First-principles data

ZnCl2 (P42/nmc), sheet, 2 layers by HSE06@PBE -> electron affinity 3.2 eV
GeSn2N4 (R3m, No. 160) by PET-OMat-S (machine-learned potential) -> elastic stiffness coefficient c44 91.54 GPa, highest Gamma-point phonon wavenumber of the calculated cell 754.0 cm-1
CuNi(110) slab (P4/mmm, No. 123), 5.3 Å thin film by GGA-PBEsol -> theoretical Eg 0.0 eV
3C-SiC(110) slab, H-capped slab of thickness 9.2 Å by rSCAN -> theoretical minimum direct band gap 2.420 eV; vs expt.: bulk SiC (cubic, F-43m): smallest direct gap 6.0 eV (300 K)
Ge3Si(10-10) slab (P63mc, No. 186), H-capped slab of thickness 10.3 Å by HSE -> IP 4.8 eV
TaNbSb2 (P1, No. 1), Ti_Ta (site 3 of 4), dopant: Ti, 12.5% by GGA-PBEsol -> cell length a 6.583 Å, lattice constant b 7.378 Å, c 8.274 Å, mean distance between the dopant and its 6 nearest neighbours 2.752 Å, relative change in volume per atom -0.147 %
Fe3Ni (Fm-3m), Mn substituting for Ni, 1 in 8 by GGA-PBEsol (remark: doubtful) -> net spin magnetization integrated over the cell 68.07 Bohr magnetons
LiCa2Mg(110) slab (Fm-3m, No. 225), 8.4 Å thin film by GGA-PBE -> workfunction 2.9 eV
GeSi2N4 (Pm, No. 6), Ce_Si (site 1 of 4), substitution level 1/8 by GGA-PBEsol -> cell length a 7.816 Å, lattice constant b 3.045 Å, c 8.039 Å, mean distance between the dopant and its 4 nearest neighbours 2.118 Å, relative change in volume per atom 5.899 %
TiTaCo6 (P4/mmm, No. 123) by GGA-PBE -> volume per atom 12 Å3/atom
SiH (P-3m1, No. 164), atomically thin sheet, layer number N = 1 by PET-OMat-S (machine-learned potential) (remark: doubtful: it includes the strain energy of another functional's geometry) -> formation energy per atom 0.0 eV per atom
CuO (P42/mmc, No. 131), N_O, substitution level 1/16 by SevenNet-0 (machine-learned potential) -> substitution energy E_sub 2.6 eV